Simulation summary

[HSE06 on r2SCAN geometries] a-InGaZnO4 cooled at a rate of 3 × 10¹² K/s, Zn atom (bonded to 5 O at 1.88 to 2.47 Å), no defects, quench #3 (remark: such values missed their lab check; a learned potential made the glass): nuclear quadrupole coupling constant C_Q of ⁶⁷Zn = -28.0 MHz
[HSE06 on r2SCAN geometries] amorphous In-Zn oxide (In:Zn = 1:3), Zn atom (bonded to 5 O; 2.57 Å from the defect) at interstitial H (charge +1; as a hydroxyl; nearest metals Zn at 2.3 Å, Zn at 2.4 Å, Zn at 2.4 Å, Zn at 2.6 Å and Zn at 2.6 Å) (remark: such values missed their lab check; a learned potential made the glass): nuclear quadrupole coupling constant C_Q of ⁶⁷Zn = -27.5 MHz
[DFT (r2SCAN)] amorphous mixed oxide of indium, gallium and zinc in the atomic proportions 1:1:2, Zn atom (bonded to 4 O at 1.92 to 2.07 Å), no defects, quench #5 (remark: such values missed their lab check; a learned potential made the glass): nuclear quadrupole coupling constant C_Q of ⁶⁷Zn = -20.5 MHz, η_Q = 0.15
[LAK on r2SCAN geometries] amorphous mixed oxide of indium, gallium and zinc in the atomic proportions 4:2:3, Zn atom (bonded to 4 O; 3.69 Å from the defect) at an O vacancy holding one H (charge +1; as H on metal; the missing O was bonded to 1 In, 1 Ga and 2 Zn; nearest metals Zn at 1.8 Å, Zn at 2.1 Å, In at 2.5 Å, Ga at 2.9 Å and Zn at 3.4 Å) (remark: such values missed their lab check; a learned potential made the glass): nuclear quadrupole coupling constant C_Q of ⁶⁷Zn = 25.4 MHz
[DFT (r2SCAN)] amorphous In-Ga-Zn oxide (In:Ga:Zn = 5:1:3), Zn atom (bonded to 5 O at 1.99 to 2.20 Å), defect-free, quenched sample 3 (remark: such values missed their lab check; a learned potential made the glass): nuclear quadrupole coupling constant C_Q of ⁶⁷Zn = 12.8 MHz, η_Q = 0.47
[HSE06 on r2SCAN geometries] In-Zn-O in the amorphous phase (In:Zn at. ratio 1:1), Zn atom (bonded to 4 O; 2.49 Å from the defect) at interstitial H (charge -1; as a hydroxyl; nearest metals Zn at 2.4 Å, Zn at 2.5 Å, In at 2.5 Å, In at 2.6 Å and In at 2.7 Å) (remark: such values missed their lab check; a learned potential made the glass; it may ionize in a larger cell; metals trap two of the electrons, and in HSE06 such forms are almost never as stable as charge +1; includes a lasting rearrangement of the glass): nuclear quadrupole coupling constant C_Q of ⁶⁷Zn = 50.6 MHz
[DFT (r2SCAN)] amorphous mixed oxide of indium, gallium and zinc in the atomic proportions 5:1:6, Zn atom (bonded to 4 O at 1.86 to 2.19 Å), no defects, quench #1 (remark: such values missed their lab check; a learned potential made the glass): nuclear quadrupole coupling constant C_Q of ⁶⁷Zn = 36.7 MHz, η_Q = 0.49
[LAK on r2SCAN geometries] Ga-Zn-O in the amorphous phase (Ga:Zn at. ratio 1:1), Zn atom (with a share of the trapped electrons; neighbours O at 1.98, 2.00 and 2.00 Å; nearest metal Ga at 2.33 Å; 4.2 Å from the defect) at interstitial H (charge -1; as a hydroxyl; nearest metals Zn at 2.3 Å, Ga at 2.3 Å, Ga at 2.5 Å, Ga at 3.2 Å and Zn at 3.3 Å) (remark: such values missed their lab check; a learned potential made the glass; it may ionize in a larger cell; metals trap two of the electrons, and in HSE06 such forms are almost never as stable as charge +1; includes a lasting rearrangement of the glass): nuclear quadrupole coupling constant C_Q of ⁶⁷Zn = -14.1 MHz, η_Q = 0.74